PBEsol+D3(BJ)-ATM gives Ba2SrCaTe4 (Cmmm) a bulk modulus B_0 of 38 GPa.